Crystal & Space group & Functional & Energy of formation [eV per atom] \\
\hline
Cs2PbZn2S4 & C2/m & PET-OMAD-S (machine-learned potential) & -0.92 \\
ordered PbS$_{0.25}$Se$_{0.25}$Te$_{0.5}$ & P3m1, #156 & SevenNet-l3i5 (machine-learned potential) & -0.36 \\